r2SCAN predicts that IrSe2 (Pnma, No. 62) has a states at the Fermi level of 0.25 per eV per atom.

HSE06 predicts that LiCdBO3 (P-1, No. 2) has a calculated least direct gap of 4.26 eV and a calculated band gap with spin-orbit coupling of 4.26 eV.

r2SCAN+U gives Ca2CrRhO6 (P21/c) a resistivity times mean free path along worst axis of 49.4 ×10⁻¹⁶ Ω m² and a spin polarisation of current of 100 %.

r2SCAN predicts that Ag3Au2Sn (Fddd, No. 70) has a formation energy of -0.03 eV/atom.

r2SCAN predicts that double perovskite Sr2TbRuO6 has a field gradient Vzz (Sr) of -4.40 ×10²¹ V/m², a field gradient's asymmetry (Sr) of 0.41, a quadrupole coupling size (Sr) of 32.4 MHz, a highest NQR line (Sr) of 5.33 MHz, a field gradient Vzz (Ru) of 0.56 ×10²¹ V/m² and a field gradient's asymmetry (Ru) of 0.84.

r2SCAN predicts that inverse Heusler Mn2RhGa (F-43m, No. 216) has a states at the Fermi level per eV per atom of its element (Mn 3d) of 0.52, a states at the Fermi level per eV per atom of its element (Rh 4d) of 0.50, a states at the Fermi level per eV per atom of its element (Ga 4s) of 0.040 and a states at the Fermi level per eV per atom of its element (Ga 4p) of 0.37.

r2SCAN+rVV10 predicts that C20H10Cl2N2O2 (P-1, No. 2) has a hole mass (at 3° from [1−10]) of 6.5 m_e and a hole mass (at 21° from [110]) of 17 m_e.

r2SCAN predicts that fluorite-type AuGa2 has a plasma frequency of 7.89 eV, a rms Fermi velocity of 12.5 ×10⁵ m/s and a resistivity times mean free path of 10.4 ×10⁻¹⁶ Ω m².

r2SCAN gives La2Cu3Ga5 (Ibam, No. 72) a nearest neighbours (Cu–Ga) of 2.45 Å and a nearest neighbours (La–Ga) of 3.15 Å.

r2SCAN+rVV10 predicts that MnAs2Te4 (C2/m, No. 12) has a volume of 28.4 Å³/atom.

r2SCAN gives LaMgPdGe2 (I-4m2) a field gradient Vzz (Ge) of 8.01 ×10²¹ V/m², a field gradient's asymmetry (Ge) of 0.82, a quadrupole coupling size (Ge) of 37.9 MHz and a highest NQR line (Ge) of 5.96 MHz.

r2SCAN predicts that HfMnZn17 (R3m, No. 160) has a magnetisation of 0.17 T and a spin polarisation at Fermi level of -2 %.